Calculated properties

TaSnSe4 (P-3m1), -1.5% biaxial strain in the (0001) plane | PBE+D3(BJ) | DOS near EF (about ±0.2 eV): 0.315 states/eV per atom | strain-induced change in total energy: 4.715 meV atom⁻¹ | ⟨σ∥⟩ (tension positive): -2.243 GPa
Ba2BiTaSe6 (Fm-3m) | MACE-MPA-0 (machine-learned potential) | mean atomic volume: 32 Å^3/atom
SrLa2SnO6 (P21/c), at 3 GPa | RPBE | calculated electronic band gap: 2.1 eV
Mg3P2 (P-3m1) | PBE+D3 (remark: doubtful: it includes the strain energy of another functional's geometry) | ΔEf: -0.7 eV atom⁻¹ [experiment: Mg3P2 (Ia-3): formation enthalpy = -464.42 kJ/mol (298 K)]
ordered Cd0.5Zn0.5S (P-4m2), at 3 GPa | GGA-PBEsol | static relative permittivity: 9
ordered Hg0.375Zn0.625S (P3m1), +1% biaxial strain in the (0001) plane | GGA-PBE | out-of-plane strain ε⊥ for the (0001) orientation: -0.664 %
Ni2AlAs (Pmn21), -0.8% biaxial strain in the (001) plane | GGA-PBE | mean atomic volume: 13 Å^3/atom
AlB2N3 (Cmc21), -1.6% biaxial strain in the (010) plane | r²SCAN | me*: 0.82 mₑ